Computed values

1. molybdenum (100) covered by CaO and then MnO at a strain of −0.5%: PBE+U Φ 2.62 eV, ordering energy 15.6 meV, thickness-integrated film stress -7.46 N/m, work of separation per unit area 1.56 J/m2
2. NiO/MgO/Au(100) under 2% tensile strain: VASP (PBE+U) Φ 4.31 eV, ordering energy 39.7 meV, work of separation per unit area 0.386 J/m2
3. Ag(100)|NiO|NiO|NiO at +0.7% strain: VASP (PBE+U) Φ 3.55 eV, ordering energy 58.8 meV, work of separation per unit area 0.469 J/m2
4. ruthenium with successive overlayers of Co3, Cu1 and Ag1 (strain +0.5%): Quantum ESPRESSO (ultrasoft) Φ 4.62 eV, work per unit area to detach the cap 3.83 J/m2
5. molybdenum (100) surface with successive CaO, MnO and MgO overlayers at −0.3% strain: PBE+U Φ 2.47 eV, ordering energy 34.8 meV, thickness-integrated film stress -5.04 N/m, work of separation per unit area 1.60 J/m2
6. Pd(100)|MgO|NiO|MgO: VASP (PBE+U) Φ 3.39 eV, ordering energy 77.9 meV, thickness-integrated film stress -19.2 N/m, work of separation per unit area 0.684 J/m2
7. iridium with successive overlayers of Co4, Cu1 and Ag1 (strain −1.5%): spin-polarised PBEsol Φ 4.64 eV, work per unit area to detach the cap 3.79 J/m2
8. Ir/Co1/Ni3/Co1/Rh1/Ru1/Zn1 at −2.5% strain: Quantum ESPRESSO (ultrasoft) Φ 4.66 eV
9. Pt(100)/NiO/MgO heterostructure under 0.3% compressive strain: our DFT code (r2SCAN) Φ 3.15 eV, ordering energy 142 meV, work of separation per unit area 1.15 J/m2
10. Ag(100)|NiO|MgO at −0.5% strain: our DFT code (PBE) Φ 3.53 eV, ordering energy 149 meV, thickness-integrated film stress 1.51 N/m, work of separation per unit area 0.846 J/m2
11. osmium with successive overlayers of Co2, Re1 and Ag2 (strain −0.8%): spin-polarised PBEsol Φ 4.72 eV, work per unit area to detach the cap 6.47 J/m2
12. NiO/ZnO/Ag(100) under 2% tensile strain: VASP (PBE+U) Φ 3.92 eV, ordering energy 37.3 meV, thickness-integrated film stress 4.19 N/m, work of separation per unit area 0.326 J/m2
13. Pt/Ni3/Re1/Ag1 at −0.2% strain: spin-polarised PBEsol Φ 4.84 eV, work per unit area to detach the cap 6.35 J/m2
14. Os/Co4/Zn2 (ε = −2.5%): spin-polarised PBEsol Φ 4.50 eV
15. Au(100)|MgO|NiO|MnO at +2% strain: VASP (PBE+U) Φ 3.61 eV, ordering energy 31.5 meV, work of separation per unit area 0.426 J/m2